Simulation summary

Formula  Case  Method  Remark  Result
melt-quenched amorphous InGaZnO4 (quench rate 3 K/ps)  O atom (neighbours Zn at 1.97 Å (which has 4 O), In at 2.10 Å (6 O), In at 2.27 Å (5 O), In at 2.45 Å (6 O)), quenched structure 8, no defects, broadening of 1 eV, energy axis shifted so the ZnO peak matches experiment  r2SCAN with half a core hole  such values missed their lab check; a learned potential made the glass  onset of the O K-edge absorption (where the cross-section reaches 0.25 Mb) 531.37 eV; centroid of the O K-edge absorption (over 528 to 548 eV) 538.38 eV; peak energy of the O K-edge absorption (1st of 2 peaks) 533.2 eV; peak energy of the O K-edge absorption (2nd of 2 peaks) 536.5 eV
the reaction Mo(CO)6* → Mo(CO)5* + CO* on Si-terminated tetragonal MoSi2(112) precovered with 4.8 CH3 per nm²  1.65 nm² cell  r2SCAN+rVV10//rev-vdW-DF2  the same calculation in rev-vdW-DF2 missed its lab check on clean surfaces' barriers; the surface itself rearranges; the layer rearranges into a higher form than its reference, and a lower one may exist  activation barrier from the adsorbed reactant 3.01 eV; energy of the transition state relative to the gas-phase reactant 2.61 eV
an uncharged 180° domain wall in an SnS-type monolayer of PbGeS2 (Ge and S above, Pb and S below)  started on a row with an upper metal, two walls per 6 cells  GGA-PBEsol  not checked against measurements; the wall may be at a saddle, and functionals differ widely  wall energy (negative if stripes are preferred) 45.76 meV/Å; peak polar displacement between the walls as a share of the uniform layer's 1.14
titanium at the coherent interface between copper (111) and bilayer hexagonal BN  lowest-energy site, one solute atom per 0.66 nm², 1:1 surface unit cell match, twist angle 0°, BN strain 0.7% and 0.7%  r2SCAN+rVV10  an idealized interface, with no sites tried inside the BN  shortest Ti-Cu distance from the solute 2.52 Å; Bader charge of the Ti solute 1.40 e; Hirshfeld magnetic moment of the Ti solute 0.00 μB; Voronoi volume of the Ti solute 11.9 Å³
carbon on the oxygen site with added hydrogen near the interface of a-Al2O3 on a-InGaZnO4  in the amorphous InGaZnO4, 6.9 Å away from interface 1  r²SCAN  one site in one model; the passivant doesn't stay bonded at the defect; its depth differs with its charge; this method missed its lab check  O-H bond length (charge state +7) 0.989 Å; harmonic O-H stretch wavenumber (charge state +7) 3215 cm-1; anharmonic O-H stretch wavenumber (charge state +7) 2854 cm-1; harmonic O-D stretch wavenumber (charge state +7) 2340 cm-1; anharmonic O-D stretch wavenumber (charge state +7) 2153 cm-1
Si GB diffusion in fcc Cu (along the Σ3(111)[1-10] STGB)  -  RPBE  the same calculation in r2SCAN missed its lab check  activation energy including any defect formation (along [1-10]) 1.53 eV; activation energy including any defect formation (along [11-2]) 1.53 eV; activation energy in the easiest direction minus the bulk's -0.03 eV; activation energy in the easiest direction minus the bulk's, plus the segregation energy -0.04 eV
fluorinated alpha-Al2O3(0001), 10.2 F/nm²  ligand transfer F* + Zn(C2H5)2 → C2H5* + ZnF(C2H5), which hands C2H5 to a top Al atom (originally bonded to 2 O and 2 F), 1.37 nm² surface cell  r2SCAN+rVV10  this method missed its lab check on barriers; the starting site has a lower form  activation barrier (from the adsorbed state) 0.06 eV; transition-state energy (relative to the separated reactants) -0.75 eV; reverse barrier (from the adsorbed products) 0.04 eV
SiH2I2* dissociation to SiH2I* and I* on N(CH3)2-precovered (3.7 nm⁻²), Si-terminated C54-TiSi2(111)  surface cell area 1.36 nm²  harmonic transition-state theory on optB88-vdW//rev-vdW-DF2  the same calculation in rev-vdW-DF2 missed its lab check on clean surfaces' barriers; the layer rearranges into a higher form than its reference, and a lower one may exist  log10 of the backward rate constant in s⁻¹ (300 °C, per site at unit coverages) 3.3
B-decorated bcc W Σ11(113)[1-10] symmetric tilt GB  with 1.0 solute atoms per square nanometre  RPBE  the same calculation in r2SCAN missed its lab check  segregation energy from its most stable site in bulk W (negative if bound) (most stable site) -4.12 eV
alpha-cristobalite SiO2 (101) surface, single silanol coverage 4.9 /nm²  reaction O-SiHMe(OEt)* + O3 → O-SiMe(OEt)(OOOH)* (oxidant's insertion; following O-H* + SiHMe(OEt)2 → O-SiHMe(OEt)* + EtOH; the grafted Si is bonded to one O of the surface), 1.63 nm² surface cell  r2SCAN+rVV10  not checked against measurements  adsorption energy before reaction (negative if bound) -0.33 eV; reaction energy (from the separated reactants to the product) -3.88 eV; reaction energy (from the separated reactants to the product, at the best site found) -4.03 eV
Mg and Si co-doped wurtzite AlN (16.7% and 16.7% of cation sites, respectively)  (0001)-oriented film at +2% epitaxial strain, biaxial, one Al32Mg8Si8N48 special quasirandom structure, uniform switching through the hexagonal layered (h-BN-type) phase  r2SCAN+rVV10  -  volume per cation site (at the transition state) 18.88 Å³; c/a ratio (at the transition state) 1.358; calculated band gap (at the transition state) 3.51 eV
shorted capacitor of monoclinic (P21/c) HfO2 (001) between RuAl(110) electrodes  8 cation planes thick, clamped to the polar phase's lattice, twofold axis a along the polar phase's long axis, CsCl-type RuAl strained to fit the film, abrupt single-domain model  HSE06 band edges on the r2SCAN+rVV10 line-up  this method missed its lab check  electron barrier (mean of both interfaces) 1.95 eV; hole barrier (mean of both interfaces) 3.81 eV